Computed values

1. bare Pnma-NiSi(010) (shortest cell edge along b), surface Ni atom (bonded to 4 Si, and to Se of the adsorbate; 0.2 Å above the adsorbate-free surface's top heavy atom) beside intact adsorbed H2Se, θ = 0.89 nm⁻²: RPBE ΔSCF on r²SCAN+rVV10 geometries (remark: its lab check passed, but had no case like this; the thin slab distorts; the surface is metastable, as it has a lower form; at best metastable, as a reacted form is lower) Ni 2p3/2 chemical shift referenced to the substrate's own Ni 2p3/2 line -0.67 eV